DFT results

Q: What does r2SCAN give for orthorhombic Ag5PSe4Cl2 (Amm2)?
A: The field gradient Vzz (P) is -0.46 ×10²¹ V/m², the field gradient's asymmetry (P) is 0.93, the field gradient Vzz (Cl) is -6.33 ×10²¹ V/m², the field gradient's asymmetry (Cl) is 0.12, the quadrupole coupling size (Cl) is 12.5 MHz and the highest NQR line (Cl) is 6.27 MHz.

Q: What does r2SCAN+U give for rhombohedral TlBi2NiO6 (R3)?
A: The electron mass (in the ab plane) is 1.7 m_e and the electron mass (along c) is 3.1 m_e.

Q: What does r2SCAN give for tetragonal LaNi9In2 (P4/mbm)?
A: The volume is 13.8 Å³/atom.

Task: estimate the r2SCAN result for TiCoGa5 (P4/mmm).
Answer: electrons per atom (filled shells, Ti 3d) 3.0, band centre from the Fermi level (filled shells, Ti 3d) -2.27 eV, electrons per atom (filled shells, Co 3d) 8.1, band centre from the Fermi level (filled shells, Co 3d) -2.05 eV, electrons per atom (filled shells, Ga 4s) 1.0 and band centre from the Fermi level (filled shells, Ga 4s) -7.24 eV

Q: What does r2SCAN give for MgTa2N3 (P63/mcm)?
A: The calculated band gap with spin-orbit coupling is 0.00 eV.

Q: What does r2SCAN give for monoclinic Y6AgIn3 (P2_1/m)?
A: The mean Bader basin volume (Y) is 20.1 Å³, the mean Bader basin volume (Ag) is 36.9 Å³ and the mean Bader basin volume (In) is 38.6 Å³.

Task: estimate the r2SCAN result for orthorhombic Mg2AgIn (Pmm2).
Answer: reflectance (450 nm) 76 %, reflectance (550 nm) 77 %, reflectance (633 nm) 78 % and reflectance (650 nm) 79 %

Task: estimate the r2SCAN+rVV10 result for monoclinic Ag2Te2S (C2/m).
Answer: states at the Fermi level per eV per atom of its element (Ag 4d) 0.12, states at the Fermi level per eV per atom of its element (Te 5s) 0.013, states at the Fermi level per eV per atom of its element (Te 5p) 0.58 and states at the Fermi level per eV per atom of its element (S 3p) 0.37

Q: What does HSE06 give for orthorhombic NaBaNdGe3O9 (P2_12_12_1) (remark: 4f levels left out)?
A: The calculated band gap is 5.41 eV.

Q: What does HSE06 give for monoclinic RbK2AlF6 (P2_1/c)?
A: The calculated least direct gap is 8.76 eV and the calculated band gap with spin-orbit coupling is 8.65 eV.

Task: estimate the r2SCAN result for orthorhombic Pt3SnBi2 (Cmcm).
Answer: electrons per atom (filled shells, Bi 6s) 1.9, band centre from the Fermi level (filled shells, Bi 6s) -11.13 eV, electrons per atom (filled shells, Bi 6p) 3.0 and band centre from the Fermi level (filled shells, Bi 6p) -3.78 eV

Q: What does r2SCAN give for SrCoRhGe2 (I-4m2)?
A: The electrons per atom (filled shells, Ge 4p) is 3.1 and the band centre from the Fermi level (filled shells, Ge 4p) is -3.28 eV.

Task: estimate the HSE06 result for monoclinic Be2MnF6 (C2/c).
Answer: sizes of the largest moments within atomic spheres (Mn) 4.20 μB

Q: What does r2SCAN give for orthorhombic LiMgAsO4 (Pnma)?
A: The mean electron effective mass is 0.52 m_e.

Q: What does r2SCAN give for orthorhombic Ba3Cu2Sn7 (Cmmm)?
A: The unscreened plasma energy of free electrons is 3.47 eV, the least unscreened plasma energy over polarisations is 2.37 eV, the lowest plasmon is 11.47 eV, the plasmonic quality −ε1/ε2 at 633 nm is 0.37, the sunlight absorbed by an opaque piece is 36 % and the daylight through a 10 nm film is 28 %.

Q: What does r2SCAN+rVV10 give for triclinic C14H14F6N2O6S2 (P-1)?
A: The formation energy is -0.65 eV/atom.

Task: estimate the r2SCAN+rVV10 result for triclinic C18H26Mo4N6O14 (P-1).
Answer: formation energy -0.62 eV/atom

Q: What does r2SCAN give for orthorhombic MnFe2Ge2 (Pmma)?
A: The formation energy is -0.05 eV/atom.

Task: estimate the r2SCAN+rVV10 shifted to the HSE06 gap result for orthorhombic Hg2AsCl (Pmma).
Answer: calculated onset above band gap 0.39 eV, onset of direct absorption at 10 per μm 2.06 eV and efficiency of an ideal solar cell 0.5 μm thick by direct absorption 21.9 %

Task: estimate the r2SCAN result for Mg2Al17 (R-3m).
Answer: states at the Fermi level per eV per atom of its element (Al 3p) 0.27

Task: estimate the r2SCAN result for orthorhombic Y3Mg2Rh3Zn (Amm2).
Answer: permittivity at 633 nm (ε1) -2.8 and permittivity at 633 nm (ε2) 18

Task: estimate the r2SCAN result for cubic MgFePdPt (F-43m).
Answer: magnetisation 0.74 T and spin polarisation at Fermi level -54 %

Q: What does r2SCAN give for trigonal Ca2(OH)2BrCl (P3m1)?
A: The quadrupole coupling size (Cl) is 3.22 MHz and the highest NQR line (Cl) is 1.61 MHz.

Q: What does r2SCAN give for orthorhombic LuPd2Si (Pnma)?
A: The interband ε2 (0.5 eV) is 44, the interband ε2 (0.75 eV) is 35, the interband ε2 (1 eV) is 27, the interband ε2 (1.25 eV) is 27, the interband ε2 (1.5 eV) is 26 and the interband ε2 (2 eV) is 22.